Computed values

* oxygen vacancy near the a-ZrO2/a-Al2O3 interface, 5.2 Å into the amorphous Al2O3 from interface 1, total charge +2, reaction: H in the O vacancy + H on a nearby anion → the vacancy + H2: HSE06 + transition-state theory with a kT/h prefactor (remark: one path at one site in one model; the vacancy has moved by the end; the end differs between HSE06 and r2SCAN; not checked against measurements) common logarithm of the zero-point-corrected back-reaction rate in s⁻¹ at 125 °C -23.2, common logarithm of the zero-point-corrected back-reaction rate in s⁻¹ at 400 °C -8.2
* near-interface Ge dangling bond with three Ge–Si back bonds in the SiO2/unstrained Si0.75Ge0.25(001) system, 0.5 Å into the Si0.75Ge0.25 from interface 2, total charge 0, reaction: Ge• + H2O → Ge-OH + H: HISS + transition-state theory with a kT/h prefactor (remark: one path at one site in one model; the released atom ends up bonded, not free; the products have a lower arrangement; not checked against measurements) common logarithm of the zero-point-corrected back-reaction rate in s⁻¹ at 125 °C 5.7, common logarithm of the zero-point-corrected back-reaction rate in s⁻¹ at 400 °C 8.9
* regular Al-O bond near the interface of Al2O3-covered Si(001), 1.8 Å into the amorphous Al2O3 from interface 1, the upper (001) face of Si against Al2O3, total charge 0, reaction: Al-O + H2O → Al-OH + H-O: RPBE + transition-state theory with a kT/h prefactor (remark: one path at one site in one model; an end point may not be fully relaxed; more than one step, with one saddle converged; not checked against measurements) common logarithm of the zero-point-corrected back-reaction rate in s⁻¹ at 125 °C 2.6, common logarithm of the zero-point-corrected back-reaction rate in s⁻¹ at 400 °C 7.0
* a regular O atom near the interface of amorphous SiO2 on rutile SnO2(101), 3.7 Å into the amorphous SiO2 from interface 1, total charge +1, reaction: O-H → H on another O, sought towards the channel's middle: r²SCAN + transition-state theory with a kT/h prefactor (remark: one path at one site in one model; a higher saddle may be missing; not checked against measurements) common logarithm of the zero-point-corrected back-reaction rate in s⁻¹ at 125 °C -1.9, common logarithm of the zero-point-corrected back-reaction rate in s⁻¹ at 400 °C 4.4
* near-interfacial oxygen vacancy in the HfO2/Ge(001) system, 1.2 Å into the amorphous HfO2 from interface 1, the upper (001) face of Ge against HfO2, total charge +1, reaction: H in the O vacancy → the vacancy + H on a nearby anion: r²SCAN + transition-state theory with a kT/h prefactor (remark: one path at one site in one model; the products have a lower arrangement; not checked against measurements) common logarithm of the zero-point-corrected back-reaction rate in s⁻¹ at 125 °C 9.8, common logarithm of the zero-point-corrected back-reaction rate in s⁻¹ at 400 °C 11.3
* Si3≡Si• dangling bond near the HfO2/Si(001) interface, 0.7 Å into the Si from interface 2, the lower (001) face of Si against HfO2, total charge 0, reaction: Si• + HF → Si-F + H: r²SCAN+rVV10 + transition-state theory with a kT/h prefactor (remark: one path at one site in one model; the released atom ends up bonded, not free; more than one step, with one saddle converged; a carrier stays in the bands, so the reacting atoms have another charge; not checked against measurements) common logarithm of the zero-point-corrected back-reaction rate in s⁻¹ at 125 °C 2.3, common logarithm of the zero-point-corrected back-reaction rate in s⁻¹ at 400 °C 6.9
* SiO2 on biaxially strained Si0.5Ge0.5(001) (in-plane lattice constant of Si), Si dangling bond (backed by two Si and one Ge, a centre of the Pb family) near the interface, 0.9 Å into the Si0.5Ge0.5 from interface 1, total charge 0, reaction: Si-H + H′2 → Si-H′ + HH′: r²SCAN+rVV10 + transition-state theory with a kT/h prefactor (remark: one path at one site in one model; the products have a lower arrangement; the same calculation in HSE06 missed its lab check) common logarithm of the zero-point-corrected back-reaction rate in s⁻¹ at 125 °C -16.7, common logarithm of the zero-point-corrected back-reaction rate in s⁻¹ at 400 °C -4.4
* Si dangling bond backed by three C near the nitrided SiO2/4H-SiC interface on the polar faces, 0.7 Å into the 4H-SiC from interface 1, the Si face, (0001), of 4H-SiC against nitrided SiO2, total charge 0, reaction: Si• + NH3 → Si-NH2 + H: HSE06 + transition-state theory with a kT/h prefactor (remark: one path at one site in one model; the bonds that change differ from those named; not checked against measurements) common logarithm of the zero-point-corrected back-reaction rate in s⁻¹ at 125 °C 8.9, common logarithm of the zero-point-corrected back-reaction rate in s⁻¹ at 400 °C 10.8